Calculated properties

Compound	Space group	Theory	Result
La₄Ru₂In₅	P2/m	r²SCAN	Im ε_inter at ħω = 3 eV 12; Im ε_inter at ħω = 5 eV 6.8
La₄Bi₂O₉	P1	r²SCAN	CBM effective mass 1.60 m_e
Ti₂RhPdGa₂	P6̄m2	r²SCAN	Im ε_inter at ħω = 0.5 eV 54; Im ε_inter at ħω = 0.75 eV 56; Im ε_inter at ħω = 1 eV 42; Im ε_inter at ħω = 1.25 eV 33; Im ε_inter at ħω = 1.5 eV 24; Im ε_inter at ħω = 2 eV 20
ScHf₂NiCu₂Al₃	Amm2	r²SCAN	enthalpy of formation -0.54 eV/atom